{"formula": "Cs₃NaGe₂Si₂", "sg": "Pnma, No. 62", "case": "(011) slab", "xc": "r2SCAN meta-GGA", "remark": "perhaps lowered by a distortion", "surface energy γ [J m⁻²]": 0.3}